Simulation summary

DFT-HSE06 gives cubic PuPt₂ (Fd-3m) a spin polarisation near the Fermi level of 54.74 % and a largest spin moment on one atom of 5.098 μB.
DFT-PBEsol gives Fe6Sc2N (P4/mmm) (on the lattice of Fe6Ga2N) a spin polarisation near the Fermi level of -29.90 %, a largest spin moment on one atom of 2.052 μB, a magnetocrystalline anisotropy (positive for an easy axis) of 0.011 meV/atom, a magnetocrystalline anisotropy per volume (positive for an easy axis) of 0.171 MJ/m³ and an orbital moment of the most magnetic element of 0.048 μB.
DFT-PBEsol gives tetragonal Sc₃CoPt₂ (P4/mmm) (-1.5% (001) biaxial strain) (remark: doubtful) a spin polarisation near the Fermi level of 4.14 % and a largest spin moment on one atom of 0.635 μB.
DFT-PBEsol gives tetragonal FePt₆Ni (P4/mmm) (-2% (001) biaxial strain) (remark: doubtful) a spin polarisation near the Fermi level of -20.97 %.
vdW-DF gives tetragonal ordered Ba₀.₅Sr₀.₅FeO₃ (P4/mmm) (applied [001]–[100] shear of +6.75%) (remark: doubtful) a spin polarisation near the Fermi level of -24.67 %.
BLYP predicts that cubic NaCrF₆ (Fm-3m) has a spin polarisation near the Fermi level of 100 % and a largest spin moment on one atom of 0.933 μB.
DFT-r2SCAN predicts that Cs3RbIr2Cl2Br10 (Pmm2) (at 2 GPa) (remark: doubtful: the average over energy may be far from the value at the Fermi level itself, and can even change the other way) has a spin polarisation near the Fermi level of -50.68 %.
DFT-PBEsol gives tetragonal U₂OsC₂ (I4/mmm) (+3.6% (001) biaxial strain) (remark: doubtful) a spin polarisation near the Fermi level of 21.70 %.